Calculated properties

When polar orthorhombic (Pca21) HfO₂ with Al on 12.5% of the cation sites and Nb on 12.5% of the cation sites (zero stress, one Hf₂₄Al₄Nb₄O₆₄ special quasirandom structure (SQS)) is calculated with LDA, the ε_r^S (static, mean) is 23.5, the static dielectric constant for E ∥ a (long axis), clamped cell is 19.5, the static dielectric tensor component ε_22 at constant strain is 25.9 and the low-frequency dielectric constant along [001], the polar axis, at constant strain is 25.1.

We ran r2SCAN+rVV10 with PBEsol's Born charges and ε∞ on Hf-substituted anatase TiO₂ (6 Hf on Ti sites per 8 formula units) (single quasirandom cell, relaxed to σ = 0, SG C2/m, ideal anatase axes a ≤ b, one domain, 0 K, constant strain) (remark: this method missed its lab check) and found that its average static dielectric constant is 18.7, its static dielectric tensor component ε_aa is 21.3, its zero-frequency dielectric constant for E ∥ b is 20.5 and its static dielectric constant along c is 14.4.

When baddeleyite-type (P21/c) HfO₂ with Y substituting 6.25% of the cations, dopant-compensating vacancies on 1.56% of the O sites and additional uncompensated vacancies on 1.56% of the O sites (zero stress, one Hf₃₀Y₂O₆₂ special quasirandom structure (SQS)) is calculated with r2SCAN (remark: not checked against measurements), the ε_r^S (static, mean) is 17.7, the average high-frequency dielectric constant ε_∞ is 4.68, the smallest principal component of the clamped static dielectric tensor is 14.9, the intermediate principal static κ at fixed strain is 18.4 and the highest principal static relative permittivity at constant strain is 19.9.

When Lu/Nb co-doped tetragonal HfO₂ (P42/nmc) with 3.12% Lu and 3.12% Nb on the cation sites (zero stress, one Hf₃₀LuNbO₆₄ special quasirandom structure (SQS)) is calculated with HSE06 (remark: the same calculation in r2SCAN+rVV10 missed its lab check), the ε_r^S (static, mean) is 74.8, the smallest principal component of the clamped static dielectric tensor is 18.0, the intermediate principal static κ at fixed strain is 96.1 and the highest principal static relative permittivity at constant strain is 110.3.

When Al/Mo co-substituted ZrO₂ (monoclinic, P21/c) with cation fractions of 12.5% and 6.25%, respectively (zero stress, one Zr₂₆Al₄Mo₂O₆₄ special quasirandom structure (SQS)) is calculated with r2SCAN+rVV10 (remark: the monoclinic phase is strongly distorted), the ε_r^S (static, mean) is 21.6, the smallest principal component of the clamped static dielectric tensor is 16.2, the intermediate principal static κ at fixed strain is 21.9 and the highest principal static relative permittivity at constant strain is 26.6.

We ran PBEsol on O-deficient, Al-doped monoclinic Hf₀.₅Zr₀.₅O₂ (P21/c), 6.25% of cation sites holding Al and 1.56% of O sites empty for charge neutrality (epitaxially strained to the (001) plane of the polar phase at -2% biaxial strain, in its own lowest-energy orientation, single Hf₁₅Zr₁₅Al₂O₆₃ SQS) (remark: not checked against measurements) and found that its ε_r^S (static, mean) is 19.4, its static relative permittivity perpendicular to the film plane, strain held fixed, long axis along the normal and twofold axis lying in the plane is 17.0, its average high-frequency dielectric constant ε_∞ is 5.06, its smallest principal component of the clamped static dielectric tensor is 15.8, its intermediate principal static κ at fixed strain is 20.0 and its highest principal static relative permittivity at constant strain is 22.4.

When Pca2₁ Hf₀.₅Zr₀.₅O₂ with 18.8% Ge on the cation sites (zero stress, one Hf₁₃Zr₁₃Ge₆O₆₄ special quasirandom structure (SQS)) is calculated with r2SCAN+rVV10 (remark: the polar phase is strongly distorted; the cell is held, and may deform if free), the ε_r^S (static, mean) is 30.9, the static dielectric constant for E ∥ a (long axis), clamped cell is 19.9, the static dielectric tensor component ε_22 at constant strain is 36.6 and the low-frequency dielectric constant along [001], the polar axis, at constant strain is 36.1.

When the polar orthorhombic Pca21 phase of HfO₂ in which yttrium replaces 6.25% of the cations, filling consecutive cation planes normal to c one at a time, and 1.56% of the oxygen atoms are removed for charge balance (fully relaxed Hf₃₀Y₂O₆₃ supercell) is calculated with r2SCAN, the ε_r^S (static, mean) is 21.9, the static dielectric constant for E ∥ a (long axis), clamped cell is 19.4, the static dielectric tensor component ε_22 at constant strain is 23.2 and the low-frequency dielectric constant along [001], the polar axis, at constant strain is 23.1.

When tetragonal Hf₀.₅Zr₀.₅O₂ (P42/nmc) (epitaxially strained to the (001) plane of the polar phase at +1% biaxial strain, in its own lowest-energy orientation, single Hf₁₆Zr₁₆O₆₄ SQS) is calculated with r2SCAN (remark: the same calculation in r2SCAN+rVV10 missed its lab check; functionals disagree widely), the ε_r^S (static, mean) is 129.8, the clamped out-of-plane static dielectric constant with the c axis lying in the film plane is 176.4, the smallest principal component of the clamped static dielectric tensor is 17.2, the intermediate principal static κ at fixed strain is 172.7 and the highest principal static relative permittivity at constant strain is 199.5.

When Hf-substituted rutile TiO₂ (1 Hf_Ti per 8-f.u. cell) ((001) film biaxially strained by 0%, C2/m structure, indexed on the parent rutile cell with a ≤ b, single domain, clamped at constant strain, 0 K) is calculated with r2SCAN+rVV10 with PBEsol's Born charges and ε∞ (remark: this method missed its lab check; undoped rutile TiO2 comes out much too soft), the average static dielectric constant is 199, the total (electronic + ionic) out-of-plane dielectric constant is 246, the static dielectric tensor component ε_aa is 176, the zero-frequency dielectric constant for E ∥ b is 176 and the static dielectric constant along c is 246.

We ran r2SCAN+rVV10 on tetragonal (P42/nmc) Hf0.5Zr0.5O2 with Sc on 12.5% of the cation sites and compensating vacancies on 3.12% of the O sites (stress-free, one quasi-random Hf14Zr14Sc4O62 cell) (remark: this method missed its lab check) and found that its ε_r^S (static, mean) is 41.0, its smallest principal component of the clamped static dielectric tensor is 20.1, its intermediate principal static κ at fixed strain is 48.8 and its highest principal static relative permittivity at constant strain is 54.2.

When tetragonal ZrO₂:Si (P42/nmc, Si at 6.25% of cations) (epitaxially strained to the (111) plane of the polar phase at -1% biaxial strain, in its own lowest-energy orientation, single Zr₃₀Si₂O₆₄ SQS) is calculated with r2SCAN+rVV10 (remark: this method missed its lab check; the tetragonal cell is distorted, and is tetragonal only on average; functionals disagree widely), the ε_r^S (static, mean) is 65.1, the static permittivity normal to the film at fixed strain, with its fourfold axis at about 55° to the film's normal is 81.4, the smallest principal component of the clamped static dielectric tensor is 19.6, the intermediate principal static κ at fixed strain is 45.0 and the highest principal static relative permittivity at constant strain is 130.6.

When perovskite SrTiO3 with 1 La for Sr and 1 Al for Ti in 4 formula units (lowest arrangement found, stress-free, space group P2, pseudocubic axes a ≤ b ≤ c, single domain at 0 K and fixed strain) is calculated with r2SCAN+rVV10 with PBEsol's Born charges and ε∞ (remark: this method missed its lab check; a very soft mode makes the permittivity uncertain along one axis; functionals disagree on whether it's polar; omits the quantum motion that keeps real SrTiO3 non-polar), the average static dielectric constant is 128, the static dielectric tensor component ε_aa is 228, the zero-frequency dielectric constant for E ∥ b is 92.3 and the static dielectric constant along c is 62.6.

We ran LDA on polar orthorhombic (Pca21) Hf0.5Zr0.5O2 with La on 6.25% of the cation sites and Ta on 6.25% of the cation sites ((001) film at -2% biaxial strain, one quasi-random Hf14Zr14La2Ta2O64 cell) (remark: not checked against measurements) and found that its ε_r^S (static, mean) is 23.5, its static dielectric constant normal to the film at fixed strain is 25.2, its average high-frequency dielectric constant ε_∞ is 5.39, its static dielectric constant for E ∥ a (long axis), clamped cell is 20.1, its static dielectric tensor component ε_22 at constant strain is 25.3 and its low-frequency dielectric constant along [001], the polar axis, at constant strain is 25.2.

When Ruddlesden-Popper Sr2TiO4 ((001) film clamped to the lattice of SrVO3, space group I4/mmm, the ideal Ruddlesden-Popper cell's axes a ≤ b, single domain at 0 K and fixed strain) is calculated with LDA (remark: the same calculation in r2SCAN+rVV10 missed its lab check), the average static dielectric constant is 37.2, the total (electronic + ionic) out-of-plane dielectric constant is 20.7, the static dielectric tensor component ε_aa is 45.5, the zero-frequency dielectric constant for E ∥ b is 45.5 and the static dielectric constant along c is 20.7.

We ran PBEsol on O-deficient, In-doped monoclinic HfO₂ (P21/c), 6.25% of cation sites holding In and 1.56% of O sites empty for charge neutrality (epitaxially strained to the (111) plane of the polar phase at +2% biaxial strain, in its own lowest-energy orientation, single Hf₃₀In₂O₆₃ SQS) (remark: not checked against measurements) and found that its ε_r^S (static, mean) is 19.0, its out-of-plane static permittivity at fixed strain, long axis about 55° and twofold axis about 55° from the film normal, with the normal inside the obtuse monoclinic angle is 19.6, its average high-frequency dielectric constant ε_∞ is 5.08, its smallest principal component of the clamped static dielectric tensor is 15.9, its intermediate principal static κ at fixed strain is 20.1 and its highest principal static relative permittivity at constant strain is 21.0.